Formula & Space group & System & Functional & Remark & Result \\
\hline
rhombohedral SrLaAsS & R3m, #160 & sheared by +3.6% between the [11-20] and [0001] axes & GGA-PBEsol & doubtful & orientationally averaged electronic relative permittivity εr,∞ 9.707; orientationally averaged refractive index in the long-wavelength limit 3.116 \\
NaTlCdTe2 & C2/m & - & GGA-PBEsol & doubtful & orientationally averaged electronic relative permittivity εr,∞ 9.773; orientationally averaged refractive index in the long-wavelength limit 3.126 \\
MgCd2ZnTe4 & P-42m & - & GGA-PBEsol & doubtful & orientationally averaged electronic relative permittivity εr,∞ 7.952; average lattice thermal conductivity at 300 K 5.168 W/mK; lattice contribution to the thermal conductivity normal to the c axis at 300 K 5.303 W/mK; c-axis lattice thermal conductivity at 300 K 4.898 W/mK; isotropic average of the lattice thermal conductivity tensor at 300 K in the absence of isotopic disorder 5.265 W/mK; orientationally averaged refractive index in the long-wavelength limit 2.820 \\
monoclinic Ba4Tl3InP4 & Cm, #8 & - & r²SCAN & doubtful & orientationally averaged electronic relative permittivity εr,∞ 11.14; orientationally averaged refractive index in the long-wavelength limit 3.338 \\